First-principles data

AgHg$_{3}$Te$_{3}$I [Cm, No. 8]; HSE06+D3; calculated E$_{g}$^dir: 0.52 eV; crystal density: 7.53 g/cm^3; E$_{hull}$ (compound itself excluded from the hull): 28 meV atom⁻¹